Compound & System & Functional & Remark & Result \\
\hline
unsupported (110) nanosheet comprising 8 cationic layers of orthorhombic Pca21-Hf$_{0.5}$Zr$_{0.5}$O$_{2}$ & polar axis along c, alternating Hf and Zr planes, 3 HCl adsorbed per 37 Å² surface cell on each side & r²SCAN+rVV10 & not checked against measurements & spacing between cation layers 1 and 2 (counted from the surface, mean of both faces) 1.695 Å; spacing between cation layers 2 and 3 (counted from the surface, mean of both faces) 1.993 Å; spacing between cation layers 3 and 4 (counted from the surface, mean of both faces) 1.637 Å; spacing between cation layers 4 and 5 (counted from the surface, mean of both faces) 2.025 Å \\
freestanding (10-10)-oriented film of wurtzite ZnO (P63mc, 6 cation layers thick) & 2×1 supercell, 2 HF adsorbed on each surface per 34 Å² cell & r²SCAN+rVV10 & not checked against measurements & spacing between cation layers 1 and 2 (counted from the surface, mean of both faces) 2.843 Å; spacing between cation layers 2 and 3 (counted from the surface, mean of both faces) 2.806 Å; spacing between cation layers 3 and 4 (counted from the surface, mean of both faces) 2.802 Å \\
unsupported (011) nanosheet comprising 8 cationic layers of orthorhombic Pca21-HfO$_{2}$ & polar axis: c, adsorbed H$_{2}$O: 1 per face, cell area: 37 Å² & r²SCAN+rVV10 & not checked against measurements & spacing between cation layers 1 and 2 (counted from the polarization's positive face) 1.445 Å; spacing between cation layers 2 and 3 (counted from the polarization's positive face) 1.970 Å; spacing between cation layers 3 and 4 (counted from the polarization's positive face) 1.720 Å; spacing between cation layers 4 and 5 (counted from the polarization's positive face) 1.866 Å; spacing between cation layers 5 and 6 (counted from the polarization's positive face) 1.704 Å; spacing between cation layers 6 and 7 (counted from the polarization's positive face) 1.902 Å \\
free-standing α-Al$_{2}$O$_{3}$(01-12) slab (corundum, R-3c) with 8 cation layers & Miller indices referred to a 4.8 × 4.8 × 13.0 Å cell, clean surface & r²SCAN+rVV10 & not checked against measurements & spacing between cation layers 1 and 2 (counted from the surface, mean of both faces) 1.277 Å; spacing between cation layers 2 and 3 (counted from the surface, mean of both faces) 2.116 Å; spacing between cation layers 3 and 4 (counted from the surface, mean of both faces) 1.402 Å; spacing between cation layers 4 and 5 (counted from the surface, mean of both faces) 2.060 Å \\
unsupported (100) nanosheet comprising 6 cationic layers of orthorhombic Pca21-ZrO$_{2}$ & polar axis: c, biaxial strain: -1.5%, adsorbates: none & r²SCAN+rVV10 & not checked against measurements & spacing between cation layers 1 and 2 (counted from the surface, mean of both faces) 2.705 Å; spacing between cation layers 2 and 3 (counted from the surface, mean of both faces) 2.689 Å; spacing between cation layers 3 and 4 (counted from the surface, mean of both faces) 2.680 Å \\
a free-standing (101) film of 6 cation layers cut from rutile (P42/mnm) TiO2 & bare & r²SCAN+rVV10 & not checked against measurements & spacing between cation layers 1 and 2 (counted from the surface, mean of both faces) 2.349 Å; spacing between cation layers 2 and 3 (counted from the surface, mean of both faces) 2.562 Å; spacing between cation layers 3 and 4 (counted from the surface, mean of both faces) 2.421 Å \\
free-standing (0001) film of 9 cation layers cut from layered hexagonal (P63/mmc) AlN & Miller indices referred to a 3.3 × 3.3 × 4.1 Å cell, clean surface & r²SCAN+rVV10 & not checked against measurements & spacing between cation layers 1 and 2 (counted from the surface, mean of both faces) 2.002 Å; spacing between cation layers 2 and 3 (counted from the surface, mean of both faces) 2.073 Å; spacing between cation layers 3 and 4 (counted from the surface, mean of both faces) 2.060 Å; spacing between cation layers 4 and 5 (counted from the surface, mean of both faces) 2.061 Å \\
β-Ga$_{2}$O$_{3}$(100) slab in vacuum (3 cation layers, bulk space group C2/m) & Miller indices referred to a 12.2 × 3.0 × 5.8 Å cell, clean surface & r²SCAN+rVV10 & not checked against measurements & spacing between cation layers 1 and 2 (counted from the face with the higher vacuum level) 3.083 Å; spacing between cation layers 2 and 3 (counted from the face with the higher vacuum level) 2.973 Å \\